Simulation summary

Mn4FePtNi4 (space group P4mm) was studied in PBEsol, where its density of states N(E) averaged over approximately EF ± 0.2 eV equals 0.898 states/eV per atom, its spin polarisation near the Fermi level equals -22.64 % and its maximum spin magnetic moment on a single atom equals 3.440 Bohr magnetons. Within PBEsol, a slab model of the (11-20) surface of TaWC2 (thickness ≈ 7 Å, Ti substituted for the outermost Ta) is found to have a density of states N(E) averaged over approximately EF ± 0.2 eV of 0.512 states/eV per atom, a spin polarisation near the Fermi level of 5.38 % and a maximum spin magnetic moment on a single atom of 0.040 Bohr magnetons. Within r2SCAN, TaV3Ga2C2(11-20) surface (space group P3m1) (4.4 Å slab) is found to have a density of states N(E) averaged over approximately EF ± 0.2 eV of 0.507 states/eV per atom. CaRu2As2 (space group I4/mmm) was studied in r2SCAN, where its density of states N(E) averaged over approximately EF ± 0.2 eV equals 0.276 states/eV per atom.